{"formula": "GaAlO3", "sg": "R3c", "case": "-1.5% uniaxial strain along [0001]", "xc": "DFT-PBEsol", "electron band mass [m_0]": 0.33}
{"formula": "AsAl2BN4", "sg": "Cm, No. 8", "case": "at 4 GPa", "xc": "SCAN", "electron band mass [m_0]": 1.11}